Calculations on CuNb13O33 (space group C2/m) with r²SCAN yield a nearest neighbours (Nb–O) of 1.76 Å and a nearest neighbours (Cu–O) of 1.80 Å. Calculations on beta-TeO2 with r²SCAN+rVV10 yield a nearest neighbours (Te–O) of 1.91 Å. Calculations on In7S10 (space group R32) with r²SCAN+rVV10 yield a nearest neighbours (In–S) of 2.40 Å. With r²SCAN+rVV10, we obtain for Sr7CaN3 (strontium calcium nitride) (space group P3m1) a nearest neighbours (Ca–N) of 2.51 Å and a nearest neighbours (Sr–N) of 2.59 Å. With r²SCAN+rVV10, we obtain for Tl2SrO2 (thallium strontium oxide) (space group R-3m) a nearest neighbours (Sr–O) of 2.52 Å and a nearest neighbours (Tl–O) of 2.58 Å. Calculations on IrF4 (iridium fluoride) (space group Fdd2) with r²SCAN yield a nearest neighbours (Ir–F) of 1.86 Å. With r²SCAN+U, we obtain for Fe2GeO4 (space group I41/a) a nearest neighbours (Ge–O) of 1.78 Å and a nearest neighbours (Fe–O) of 2.11 Å. Calculations on Mn2N (manganese nitride) (space group Cmcm) with r²SCAN yield a nearest neighbours (Mn–N) of 1.96 Å. With r²SCAN, we obtain for Zr2GaC (zirconium gallium carbide) (space group R-3m) a nearest neighbours (Zr–C) of 2.31 Å and a nearest neighbours (Zr–Ga) of 2.95 Å. With r²SCAN+rVV10, we obtain for 2H-MoTe2 (space group P63/mmc) a nearest neighbours (Mo–Te) of 2.72 Å. With r²SCAN, we obtain for La4As2O3S6 (space group Iba2) a nearest neighbours (As–S) of 2.24 Å and a nearest neighbours (La–O) of 2.32 Å. With r²SCAN+rVV10, we obtain for Sb2Po2S (space group R-3m) a nearest neighbours (Sb–S) of 2.93 Å and a nearest neighbours (Sb–Po) of 3.05 Å. Calculations on TiGe2O6 (space group C2/c) with r²SCAN yield a nearest neighbours (Ge–O) of 1.73 Å and a nearest neighbours (Ti–O) of 1.82 Å. With r²SCAN+rVV10, we obtain for Cd3ZnTe4 (space group P-43m) a nearest neighbours (Zn–Te) of 2.66 Å and a nearest neighbours (Cd–Te) of 2.82 Å. Calculations on NbN (niobium nitride) (space group Fm-3m) with r²SCAN yield a nearest neighbours (Nb–N) of 2.21 Å. With r²SCAN, we obtain for Ba3BiIr2O9 (barium bismuth iridium oxide) (space group C2/c) a nearest neighbours (Ir–O) of 1.97 Å, a nearest neighbours (Bi–O) of 2.27 Å and a nearest neighbours (Ba–O) of 2.76 Å. Calculations on La2GeBrCl (space group P3m1) with r²SCAN+rVV10 yield a nearest neighbours (La–Cl) of 2.93 Å, a nearest neighbours (La–Ge) of 3.05 Å and a nearest neighbours (La–Br) of 3.11 Å. Calculations on intermetallic CaGa2 (space group P63/mmc) with r²SCAN yield a nearest neighbours (Ga–Ga) of 2.64 Å and a nearest neighbours (Ca–Ga) of 2.98 Å. With r²SCAN+rVV10, we obtain for FeNb2S4 (iron niobium sulfide) (space group P-3m1) a nearest neighbours (Fe–S) of 2.45 Å and a nearest neighbours (Nb–S) of 2.46 Å. With r²SCAN+rVV10, we obtain for minyulite (KAl2(PO4)2F·4H2O) a nearest neighbours (H–O) of 0.98 Å, a nearest neighbours (P–O) of 1.53 Å, a nearest neighbours (Al–O) of 1.80 Å, a nearest neighbours (Al–F) of 1.85 Å and a nearest neighbours (K–O) of 2.80 Å. Calculations on BaZrN2 (barium zirconium nitride) (space group P4/nmm) with r²SCAN yield a nearest neighbours (Zr–N) of 1.99 Å and a nearest neighbours (Ba–N) of 2.75 Å. With r²SCAN+U, we obtain for titanite-type MnSi2O5 a nearest neighbours (Si–O) of 1.62 Å and a nearest neighbours (Mn–O) of 2.08 Å. Calculations on TiV2C2 (space group Immm) with r²SCAN yield a nearest neighbours (V–C) of 2.01 Å and a nearest neighbours (Ti–C) of 2.13 Å. With r²SCAN+rVV10, we obtain for intermetallic SrAl (space group P63/mmc) a nearest neighbours (Al–Al) of 2.59 Å and a nearest neighbours (Sr–Al) of 3.45 Å.